[MS-PBEl] RuFeAl2 in Fm-3m: DOS near EF (about ±0.2 eV) = 0.995 states/eV per atom, average band velocity magnitude at EF = 3.489 10⁵ m/s, near-EF spin polarization = -73.93 %, maximum site-projected spin moment = 1.130 Bohr magnetons
[r2SCAN] (001)-oriented AgAl₃ surface in No. 59, 11.1 Å film (remark: doubtful): DOS near EF (about ±0.2 eV) = 0.312 states/eV per atom
[PBEsol] gallium-III: DOS near EF (about ±0.2 eV) = 0.353 states/eV per atom, average band velocity magnitude at EF = 17.31 10⁵ m/s
[rev-vdW-DF2] Hf5In in P4/mmm, (110) surface, 8.8 Å film: DOS near EF (about ±0.2 eV) = 1.185 states/eV per atom
[r2SCAN] (100)-oriented YPt₂Cu surface in No. 139, 8.2 Å film: DOS near EF (about ±0.2 eV) = 0.394 states/eV per atom
[LDA] CaPdGa₂Ge in No. 107: DOS near EF (about ±0.2 eV) = 0.318 states/eV per atom
[r2SCAN] ZrWMoN₂ in No. 9: DOS near EF (about ±0.2 eV) = 0.383 states/eV per atom
[r2SCAN+D3(BJ)] niobium disulfide in No. 187, 2D sheet, 4 layers: DOS near EF (about ±0.2 eV) = 0.903 states/eV per atom
[HSE06] (010)-oriented V₅Ge surface in No. 65, 6.1 Å film: DOS near EF (about ±0.2 eV) = 1.073 states/eV per atom
[r2SCAN+D3(BJ)+SOC] (112̄0)-oriented PtPd₃ surface in No. 187, 5.5 Å film: DOS near EF (about ±0.2 eV) = 1.693 states/eV per atom
[vdW-DF-C09] CaTl3 in Pm-3m, (311) surface, 8.6 Å film (remark: doubtful): DOS near EF (about ±0.2 eV) = 0.522 states/eV per atom
[PBEsol] (100)-oriented sodium iron trifluoride surface in No. 62, 11.3 Å film: DOS near EF (about ±0.2 eV) = 0.565 states/eV per atom, near-EF spin polarization = -100 %, maximum site-projected spin moment = 3.497 Bohr magnetons
[HISS] YbCuSb2 in P4/nmm: DOS near EF (about ±0.2 eV) = 0.348 states/eV per atom
[HSE06+D3(BJ)] As₃Se₄ in No. 166, 2D sheet, 2 layers (remark: doubtful): DOS near EF (about ±0.2 eV) = 0.346 states/eV per atom
[HSE06] Sr2Ni2As2N in C2/m: DOS near EF (about ±0.2 eV) = 0.411 states/eV per atom
[r2SCAN] Ba2Mn3As2O2 in I4/mmm, (100) surface, 5.9 Å film (remark: not the ground state): DOS near EF (about ±0.2 eV) = 0.330 states/eV per atom, near-EF spin polarization = 57.96 %, maximum site-projected spin moment = 4.191 Bohr magnetons